Calculated properties

r²SCAN+rVV10 with HSE06 band edges predicts that Fm-3m BaF2(110) on P4/nmm LaOBr(001) has a valence band offset ΔEv (positive if lower in LaOBr) of -0.724 eV and a conduction band offset ΔEc (positive if lower in LaOBr) of 3.09 eV.
r²SCAN+rVV10 with HSE06 band edges predicts that face-centered cubic Al(111) on B3 AlSb(111)A, lattice match 4 (remark: this method failed a lab check: a barrier's change between two metals on one substrate) has a ΦBn of 1.11 eV and a ΦBp of 0.443 eV.
DFT (r2SCAN) predicts that ZnGa₆GeP₈ (space group P-42m, no. 111) has a ρ of 4.14 g cm⁻³, a ΔE vs. competing phases of 4 meV/atom and an atomization energy per atom of 3.55 eV atom⁻¹.
DFT (r2SCAN) gives Ti₄W₂O (space group Fd-3m, no. 227) a magnetic moment per atom of 0.00 Bohr magnetons per atom.